Calculated properties

| Formula | Case | Theory | Remark | Segregation energy from a substitutional site in bulk CoSi (negative if bound) [eV] |
|---|---|---|---|---|
| Mn_Co substitutional defect at the coincidence-site interface of B20-type CoSi(001) and Ti-terminated TiN(111) | solute replacing the most compressed Co atom, one per 1.15 nm², 6:15 surface-cell coincidence, 0° rotation, strain on TiN 1.5% and -2.4% | DFT-r2SCAN | not checked against measurements; an idealized interface, with no sites tried inside the TiN; r2SCAN probably overstates its magnetism; the host has moments that may be an artifact; the interface was relaxed in a higher electronic state | -0.09 |